First-principles data

Task: estimate the scalar-relativistic r2SCAN result for the Nb + Sb system (two neutral atoms in free space) (lowest electronic state found, relative to the separate atoms) (remark: not checked against measurements).
Answer: interaction energy (0.8 Å apart) 603.5 eV, interaction energy (0.9 Å apart) 375.6 eV, interaction energy (1 Å apart) 244.3 eV, interaction energy (1.1 Å apart) 163.2 eV, interaction energy (1.2 Å apart) 110.4 eV and interaction energy (1.3 Å apart) 74.45 eV

Task: estimate the scalar-relativistic r2SCAN result for the Be + Se system (two neutral atoms in free space) (lowest electronic state found, relative to the separate atoms) (remark: not checked against measurements).
Answer: interaction energy (0.8 Å apart) 67.82 eV, interaction energy (0.9 Å apart) 44.34 eV, interaction energy (1 Å apart) 28.99 eV, interaction energy (1.1 Å apart) 18.22 eV, interaction energy (1.2 Å apart) 10.55 eV and interaction energy (1.3 Å apart) 5.207 eV

Task: estimate the scalar-relativistic PBE0 result for an isolated pair of neutral K and In atoms (lowest electronic state found, relative to the separate atoms) (remark: not checked against measurements).
Answer: interaction energy (1.2 Å apart) 69.33 eV, interaction energy (1.3 Å apart) 48.23 eV, interaction energy (1.4 Å apart) 33.69 eV, interaction energy (1.5 Å apart) 23.66 eV, interaction energy (1.6 Å apart) 16.73 eV and interaction energy (1.8 Å apart) 8.547 eV

Task: estimate the scalar-relativistic ωB97M-V result for an isolated pair of neutral Fe and Ni atoms (lowest electronic state found, relative to the separate atoms) (remark: not checked against measurements).
Answer: interaction energy (2 Å apart) -0.424 eV

Q: What does scalar-relativistic ωB97M-V give for the Ca + Ru system (two neutral atoms in free space) (lowest electronic state found, relative to the separate atoms) (remark: not checked against measurements)?
A: The interaction energy (0.6 Å apart) is 884.4 eV, the interaction energy (0.7 Å apart) is 524.0 eV, the interaction energy (0.8 Å apart) is 304.2 eV, the interaction energy (0.9 Å apart) is 179.5 eV, the interaction energy (1 Å apart) is 108.6 eV and the interaction energy (1.1 Å apart) is 66.83 eV.

Q: What does scalar-relativistic r2SCAN give for an isolated pair of neutral Lu and Tl atoms (lowest electronic state found, relative to the separate atoms) (remark: not checked against measurements; lacks spin-orbit coupling, which matters here)?
A: The interaction energy (1.2 Å apart) is 131.9 eV, the interaction energy (1.3 Å apart) is 87.31 eV, the interaction energy (1.4 Å apart) is 58.49 eV, the interaction energy (1.5 Å apart) is 39.53 eV, the interaction energy (1.6 Å apart) is 26.65 eV and the interaction energy (1.8 Å apart) is 11.89 eV.

Task: estimate the scalar-relativistic ωB97M-V result for the Rb + Nb system (two neutral atoms in free space) (lowest electronic state found, relative to the separate atoms) (remark: not checked against measurements).
Answer: interaction energy (1.3 Å apart) 60.06 eV, interaction energy (1.4 Å apart) 40.40 eV, interaction energy (1.5 Å apart) 27.24 eV, interaction energy (1.6 Å apart) 18.30 eV, interaction energy (1.8 Å apart) 8.055 eV and interaction energy (2 Å apart) 3.392 eV

Q: What does scalar-relativistic LDA give for an isolated pair of neutral S and Y atoms (lowest electronic state found, relative to the separate atoms) (remark: not checked against measurements)?
A: The interaction energy (0.5 Å apart) is 1195.3 eV, the interaction energy (0.6 Å apart) is 677.8 eV, the interaction energy (0.7 Å apart) is 420.3 eV, the interaction energy (0.8 Å apart) is 273.9 eV, the interaction energy (0.9 Å apart) is 179.8 eV and the interaction energy (1 Å apart) is 116.6 eV.

Task: estimate the scalar-relativistic LDA result for an isolated pair of neutral Si and La atoms (lowest electronic state found, relative to the separate atoms) (remark: not checked against measurements).
Answer: interaction energy (0.6 Å apart) 813.7 eV, interaction energy (0.7 Å apart) 487.0 eV, interaction energy (0.8 Å apart) 305.9 eV, interaction energy (0.9 Å apart) 204.4 eV, interaction energy (1 Å apart) 142.7 eV and interaction energy (1.1 Å apart) 98.75 eV

Q: What does scalar-relativistic PBE0 give for the He + Mg system (two neutral atoms in free space) (lowest electronic state found, relative to the separate atoms) (remark: not checked against measurements)?
A: The interaction energy (0.05 Å apart) is 5043.6 eV, the interaction energy (0.07 Å apart) is 3249.9 eV, the interaction energy (0.1 Å apart) is 1967.2 eV, the interaction energy (0.125 Å apart) is 1396.4 eV, the interaction energy (0.15 Å apart) is 1032.4 eV and the interaction energy (0.2 Å apart) is 612.8 eV.

Task: estimate the scalar-relativistic MP2 result for the H + C system (two neutral atoms in free space) (lowest electronic state found, relative to the separate atoms) (remark: not checked against measurements).
Answer: interaction energy (0.25 Å apart) 129.0 eV, interaction energy (0.3 Å apart) 89.81 eV, interaction energy (0.35 Å apart) 63.28 eV, interaction energy (0.4 Å apart) 44.68 eV, interaction energy (0.45 Å apart) 31.37 eV and interaction energy (0.5 Å apart) 21.74 eV

Q: What does scalar-relativistic r2SCAN give for an isolated neutral La–La atom pair (lowest electronic state found, relative to the separate atoms) (remark: not checked against measurements; r2SCAN's free La atom has a configuration that isn't the lowest in CCSD(T))?
A: The interaction energy (2 Å apart) is 4.455 eV, the interaction energy (2.2 Å apart) is 0.062 eV, the interaction energy (2.4 Å apart) is -1.786 eV and the interaction energy (2.6 Å apart) is -2.328 eV.

Task: estimate the scalar-relativistic CCSD(T) result for the O + In system (two neutral atoms in free space) (lowest electronic state found, relative to the separate atoms) (remark: not checked against measurements).
Answer: interaction energy (0.5 Å apart) 800.8 eV, interaction energy (0.6 Å apart) 444.1 eV, interaction energy (0.7 Å apart) 258.3 eV, interaction energy (0.8 Å apart) 156.0 eV, interaction energy (0.9 Å apart) 96.69 eV and interaction energy (1 Å apart) 60.55 eV

Task: estimate the scalar-relativistic r2SCAN result for the K + Hf system (two neutral atoms in free space) (lowest electronic state found, relative to the separate atoms) (remark: not checked against measurements).
Answer: interaction energy (0.7 Å apart) 584.6 eV, interaction energy (0.8 Å apart) 355.9 eV and interaction energy (0.9 Å apart) 221.5 eV

Task: estimate the scalar-relativistic PBE0 result for the Mg + Mn system (two neutral atoms in free space) (lowest electronic state found, relative to the separate atoms) (remark: not checked against measurements).
Answer: interaction energy (0.45 Å apart) 842.2 eV, interaction energy (0.5 Å apart) 616.8 eV, interaction energy (0.6 Å apart) 358.0 eV, interaction energy (0.7 Å apart) 225.8 eV, interaction energy (0.8 Å apart) 147.7 eV and interaction energy (0.9 Å apart) 95.97 eV

Task: estimate the scalar-relativistic LDA result for an isolated pair of neutral Mn and Pb atoms (lowest electronic state found, relative to the separate atoms) (remark: not checked against measurements; lacks spin-orbit coupling, which matters here).
Answer: interaction energy (1.6 Å apart) 13.24 eV, interaction energy (1.8 Å apart) 3.988 eV, interaction energy (2 Å apart) -0.182 eV, interaction energy (2.2 Å apart) -1.893 eV and interaction energy (2.4 Å apart) -2.448 eV

Q: What does scalar-relativistic MP2 give for the Na + Ca system (two neutral atoms in free space) (lowest electronic state found, relative to the separate atoms) (remark: not checked against measurements)?
A: The interaction energy (1.5 Å apart) is 11.46 eV, the interaction energy (1.6 Å apart) is 8.587 eV, the interaction energy (1.8 Å apart) is 5.264 eV, the interaction energy (2 Å apart) is 3.484 eV, the interaction energy (2.2 Å apart) is 2.331 eV and the interaction energy (2.4 Å apart) is 1.503 eV.

Task: estimate the scalar-relativistic CCSD(T) result for the Cl + Rb system (two neutral atoms in free space) (lowest electronic state found, relative to the separate atoms) (remark: not checked against measurements).
Answer: interaction energy (0.9 Å apart) 193.8 eV, interaction energy (1 Å apart) 130.6 eV, interaction energy (1.1 Å apart) 87.33 eV, interaction energy (1.2 Å apart) 58.67 eV, interaction energy (1.3 Å apart) 40.45 eV and interaction energy (1.4 Å apart) 29.01 eV

Task: estimate the scalar-relativistic Hartree-Fock result for an isolated pair of neutral Ru and Sn atoms (lowest electronic state found, relative to the separate atoms) (remark: not checked against measurements).
Answer: interaction energy (0.8 Å apart) 613.5 eV, interaction energy (0.9 Å apart) 383.5 eV, interaction energy (1 Å apart) 249.4 eV, interaction energy (1.1 Å apart) 165.2 eV, interaction energy (1.2 Å apart) 110.1 eV and interaction energy (1.3 Å apart) 73.74 eV

Q: What does scalar-relativistic PBE0 give for the Se + La system (two neutral atoms in free space) (lowest electronic state found, relative to the separate atoms) (remark: not checked against measurements)?
A: The interaction energy (0.3 Å apart) is 11095.5 eV, the interaction energy (0.35 Å apart) is 7537.2 eV, the interaction energy (0.4 Å apart) is 5166.6 eV, the interaction energy (0.45 Å apart) is 3647.2 eV, the interaction energy (0.5 Å apart) is 2667.4 eV and the interaction energy (0.6 Å apart) is 1530.3 eV.

Task: estimate the scalar-relativistic PBE0 result for the Ru + Tl system (two neutral atoms in free space) (lowest electronic state found, relative to the separate atoms) (remark: not checked against measurements).
Answer: interaction energy (0.4 Å apart) 8023.1 eV, interaction energy (0.45 Å apart) 5593.9 eV, interaction energy (0.5 Å apart) 4011.6 eV, interaction energy (0.6 Å apart) 2215.4 eV, interaction energy (0.7 Å apart) 1282.5 eV and interaction energy (0.8 Å apart) 755.3 eV

Task: estimate the scalar-relativistic ωB97M-V result for the Fe + Lu system (two neutral atoms in free space) (lowest electronic state found, relative to the separate atoms) (remark: not checked against measurements).
Answer: interaction energy (1.3 Å apart) 24.18 eV, interaction energy (1.4 Å apart) 14.02 eV, interaction energy (1.5 Å apart) 8.186 eV, interaction energy (1.6 Å apart) 4.790 eV, interaction energy (1.8 Å apart) 1.382 eV and interaction energy (2 Å apart) 0.258 eV

Task: estimate the scalar-relativistic Hartree-Fock result for the Ag + Ba system (two neutral atoms in free space) (lowest electronic state found, relative to the separate atoms) (remark: not checked against measurements).
Answer: interaction energy (2.4 Å apart) 1.595 eV and interaction energy (2.6 Å apart) 0.622 eV

Q: What does scalar-relativistic Hartree-Fock give for the Cs + Pb system (two neutral atoms in free space) (lowest electronic state found, relative to the separate atoms) (remark: not checked against measurements; lacks spin-orbit coupling, which matters here)?
A: The interaction energy (1.2 Å apart) is 177.3 eV, the interaction energy (1.3 Å apart) is 121.8 eV, the interaction energy (1.4 Å apart) is 85.34 eV, the interaction energy (1.5 Å apart) is 60.71 eV, the interaction energy (1.6 Å apart) is 43.66 eV and the interaction energy (1.8 Å apart) is 23.09 eV.

Q: What does scalar-relativistic LDA give for the Co + Bi system (two neutral atoms in free space) (lowest electronic state found, relative to the separate atoms) (remark: not checked against measurements)?
A: The interaction energy (0.8 Å apart) is 488.7 eV and the interaction energy (0.9 Å apart) is 301.6 eV.

Task: estimate the scalar-relativistic Hartree-Fock result for the Ne + Br system (two neutral atoms in free space) (lowest electronic state found, relative to the separate atoms) (remark: not checked against measurements).
Answer: interaction energy (1.6 Å apart) 6.578 eV, interaction energy (1.8 Å apart) 3.359 eV, interaction energy (2 Å apart) 1.693 eV, interaction energy (2.2 Å apart) 0.843 eV, interaction energy (2.4 Å apart) 0.414 eV and interaction energy (2.6 Å apart) 0.201 eV

Task: estimate the scalar-relativistic CCSD(T) result for the N + Au system (two neutral atoms in free space) (lowest electronic state found, relative to the separate atoms) (remark: not checked against measurements).
Answer: interaction energy (0.5 Å apart) 858.7 eV, interaction energy (0.6 Å apart) 473.3 eV, interaction energy (0.7 Å apart) 265.5 eV, interaction energy (0.8 Å apart) 152.7 eV, interaction energy (0.9 Å apart) 89.86 eV and interaction energy (1 Å apart) 53.34 eV

Q: What does scalar-relativistic r2SCAN give for an isolated pair of neutral N and Sn atoms (lowest electronic state found, relative to the separate atoms) (remark: not checked against measurements)?
A: The interaction energy (0.15 Å apart) is 11427.9 eV, the interaction energy (0.2 Å apart) is 6651.2 eV, the interaction energy (0.25 Å apart) is 4128.1 eV, the interaction energy (0.3 Å apart) is 2704.5 eV, the interaction energy (0.35 Å apart) is 1867.3 eV and the interaction energy (0.4 Å apart) is 1345.4 eV.

Q: What does scalar-relativistic r2SCAN give for the Ti + Cs system (two neutral atoms in free space) (lowest electronic state found, relative to the separate atoms) (remark: not checked against measurements)?
A: The interaction energy (0.3 Å apart) is 7714.7 eV, the interaction energy (0.35 Å apart) is 5217.5 eV, the interaction energy (0.4 Å apart) is 3678.6 eV, the interaction energy (0.45 Å apart) is 2681.3 eV, the interaction energy (0.5 Å apart) is 1970.5 eV and the interaction energy (0.6 Å apart) is 1085.1 eV.

Q: What does scalar-relativistic CCSD(T) give for the Kr + La system (two neutral atoms in free space) (lowest electronic state found, relative to the separate atoms) (remark: not checked against measurements)?
A: The interaction energy (1 Å apart) is 260.8 eV, the interaction energy (1.1 Å apart) is 181.5 eV, the interaction energy (1.2 Å apart) is 128.3 eV, the interaction energy (1.3 Å apart) is 90.66 eV, the interaction energy (1.4 Å apart) is 64.32 eV and the interaction energy (1.5 Å apart) is 45.93 eV.

Q: What does scalar-relativistic LDA give for the Li + In system (two neutral atoms in free space) (lowest electronic state found, relative to the separate atoms) (remark: not checked against measurements)?
A: The interaction energy (2.4 Å apart) is -0.834 eV.

Task: estimate the scalar-relativistic Hartree-Fock result for the Se + Ru system (two neutral atoms in free space) (lowest electronic state found, relative to the separate atoms) (remark: not checked against measurements).
Answer: interaction energy (0.3 Å apart) 9324.6 eV, interaction energy (0.35 Å apart) 6214.4 eV, interaction energy (0.4 Å apart) 4347.4 eV, interaction energy (0.45 Å apart) 3156.6 eV, interaction energy (0.5 Å apart) 2249.7 eV and interaction energy (0.6 Å apart) 1202.8 eV